Computed values

[r2SCAN meta-GGA] ordered Cd0.2Zn0.8Te [I-4], temperature: 300: max. principal κL (300 K, BTE, r2SCAN) = 8.26 W/m·K, mean κ_lat at 300 K with no phonon–isotope scattering (r2SCAN phonon BTE) = 8.19 W/m·K, τ_4ph⁻¹/τ_tot⁻¹ for heat-carrying modes (r2SCAN-BTE, T = 300 K) = 16.5 %, Λ50 at 300 K (phonon BTE, r2SCAN) = 192.7 nm, aa component of the lattice thermal conductivity tensor at 300 K (BTE with r2SCAN force constants) = 8.26 W/m·K, κph(300 K) parallel to b from the Peierls–Boltzmann equation at the r²SCAN level = 8.26 W/m·K
[r2SCAN meta-GGA] CuIn3P2S2 [Fmm2], temperature: 300: max. principal κL (300 K, BTE, r2SCAN) = 9.89 W/m·K, mean κ_lat at 300 K with no phonon–isotope scattering (r2SCAN phonon BTE) = 8.98 W/m·K, τ_4ph⁻¹/τ_tot⁻¹ for heat-carrying modes (r2SCAN-BTE, T = 300 K) = 14.5 %, Λ50 at 300 K (phonon BTE, r2SCAN) = 167.6 nm, aa component of the lattice thermal conductivity tensor at 300 K (BTE with r2SCAN force constants) = 9.89 W/m·K, κph(300 K) parallel to b from the Peierls–Boltzmann equation at the r²SCAN level = 8.16 W/m·K
[r2SCAN+rVV10] β-Zr2N2S: max. principal κL (300 K, BTE, r2SCAN) = 24.42 W/m·K
[r2SCAN+rVV10] Mg2HgTe3 [Imm2], temperature: 300: max. principal κL (300 K, BTE, r2SCAN) = 2.01 W/m·K, mean κ_lat at 300 K with no phonon–isotope scattering (r2SCAN phonon BTE) = 1.69 W/m·K, τ_4ph⁻¹/τ_tot⁻¹ for heat-carrying modes (r2SCAN-BTE, T = 300 K) = 31.0 %, Λ50 at 300 K (phonon BTE, r2SCAN) = 74.2 nm, aa component of the lattice thermal conductivity tensor at 300 K (BTE with r2SCAN force constants) = 1.43 W/m·K, κph(300 K) parallel to b from the Peierls–Boltzmann equation at the r²SCAN level = 2.01 W/m·K